[r2SCAN meta-GGA] ScHf4Ti4N11 (space group C2/m): volume per atom = 11.6 Å^3/atom
[r²SCAN+U] CrRhO3 (space group R-3): crystallographic density Dx = 6.62 g/cm³, energy relative to the most stable decomposition products = 34 meV/atom
[r2SCAN meta-GGA] CaCu3Zn2V2O12 (space group Pn-3): formation energy per atom = -1.76 eV atom⁻¹
[HSE06 hybrid DFT] Pb2Lu11Y11O36 (space group Pm): calculated Eg = 2.03 eV
[the study of a defect in DD-RSH-CAM (with r²SCAN's lattice and size correction)] Li2HgGeO4 (space group Pmn21), H_i center: ΔE_form(H_i, q = +1, EF = E_VBM) from DD-RSH-CAM with a H2(g) reservoir = -3.00 eV
[r²SCAN+rVV10] NbIn32Sn16Te15 (space group P-4), (120) surface: E_surf = 0.46 J/m^2
[r²SCAN+rVV10] LaCuBi2 (space group P4/nmm), (201) slab: work function φ = 3.92 eV
[r2SCAN meta-GGA] PdRuO4 (space group Cmmm), (201) surface: E_surf = 1.24 J/m^2
[r2SCAN meta-GGA] Nd3Os4Ge13 (space group Pm-3n), (110) surface: E_surf = 1.20 J/m^2
[r²SCAN+D4] BiCu2SbS4 (space group Pmn21): bulk elastic modulus = 58 GPa
[r²SCAN+rVV10] BeHPO4·H2O (space group P1): bulk elastic modulus = 29 GPa
[r2SCAN meta-GGA] Zr4Tl2C2N (space group R-3m): magnetic moment per atom = 0.00 Bohr magnetons per atom